Formula & Symmetry & System & Functional & Remark & Energy of formation [eV] \\
\hline
AgMg$_{4}$Pd$_{2}$Rh & R$\bar{3}$m, #166 & neutral Mg on the Ag site, 32-atom cell, chemical potentials of the pure elements & revTPSS & doubtful: it includes the strain energy of another functional's geometry & 0.49 \\
SnGe11 & P31m & neutral Sn-on-Ge antisite (site 1 of 5), 36-atom cell, Ge-rich & DFT-r2SCAN & doubtful & -0.35 \\
Mg2HgZn2Te5 & Imm2 & neutral Zn-on-Mg antisite, 30-atom cell, from the pure elements & DFT-HSE06 & - & 0.88 \\
Hf$_{2}$NbO$_{8}$Ti & Cmm2, #35 & neutral vacancy on the Hf sublattice (site 1 of 2), 24-atom cell, chemical potentials of the pure elements & OFR2 & doubtful: it includes the strain energy of another functional's geometry & 10.50 \\
AgAu$_{4}$Ge$_{3}$La$_{2}$ & P$\bar{4}$m2, #115 & neutral vacancy on the Ge sublattice (5-fold site), 30-atom cell, chemical potentials of the pure elements & DFT-r2SCAN & - & 0.58 \\
O$_{6}$Pd$_{3}$Zn & Cmmm, #65 & neutral native Zn interstitial, 40-atom cell, chemical potentials of the pure elements & DFT-r2SCAN & - & 1.10 \\
Pd$_{5}$Sn & Cmmm, #65 & neutral Sn on the Pd site (site 1 of 3), 36-atom supercell, Pd-rich conditions & DFT-PBEsol & - & 1.82 \\
GeSi$_{5}$ & R3, #146 & neutral interstitial H atom, 48-atom supercell, Si-rich conditions & DFT (LDA) & doubtful: it includes the strain energy of another functional's geometry & 1.20 \\
LaTe$_{4}$Y$_{3}$ & Cmmm, #65 & neutral vacancy on the La sublattice, 32-atom cell, chemical potentials of the pure elements & SevenNet-0 (machine-learned potential) & - & 0.83 \\
Pt2S2SeTe & Cm & neutral Se-on-Te antisite (site 2 of 2), 36-atom cell, from the pure elements & DFT-r2SCAN & doubtful: it includes the strain energy of another functional's geometry & -0.21 \\
Ti2RuPt5 & Pbam & neutral Ru-on-Pt antisite (site 3 of 3), 32-atom cell, from the pure elements & SCAN & doubtful: it includes the strain energy of another functional's geometry & 0.66 \\
KYIn2I6 & R3 & neutral I vacancy (4-fold site), 30-atom cell, from the pure elements & DFT-r2SCAN & - & 3.14 \\
Zr6PdBi2 & P31m & neutral Zr vacancy (14-fold site), 27-atom cell, from the pure elements & PET-OMAD-S (machine-learned potential) & - & 2.19 \\
TiNi12 & I4/mmm & neutral Ni vacancy (10-fold site), 26-atom cell, Ti-rich & DFT-r2SCAN & doubtful & 0.96 \\
Al$_{6}$Co$_{2}$Ni$_{3}$Ru & I4mm, #107 & neutral vacancy on the Al sublattice (site 2 of 3), 24-atom cell, chemical potentials of the pure elements & PET-OMat-S (machine-learned potential) & - & 2.71 \\
BeCl$_{3}$Rb & Cmc2$_{1}$, #36 & neutral interstitial H atom, 30-atom cell, chemical potentials of the pure elements & DFT-r2SCAN & - & 2.34 \\